Computed values

compound	space group	theory	shear modulus [GPa]	Young's modulus [GPa]
Ag8Cu8Zn7HfSn8Se32	P1	r2SCAN+rVV10	17	46
Ca2HfO4	Pbam, orthorhombic	r2SCAN	76	193
Ca2Ga2GeO7	P21, monoclinic	r2SCAN	35	92
Mn24Si8O32BrF15	P1, triclinic	r2SCAN+U	40	108
ordered Ba0.2Sr0.8O	R-3m, rhombohedral	r2SCAN+U	54	134
TbPdGa2	Cmcm	r2SCAN	55	140
NiGa5	I4/mcm, tetragonal	PBEsol	48	123
Li3CaMnN3	R-3, rhombohedral	r2SCAN	71	171